{"formula": "Bi₇AsS₁₂", "sg": "No. 6", "xc": "PET-OMAD-S+D3(BJ) (machine-learned potential)", "volume [Å3/atom]": 22.6}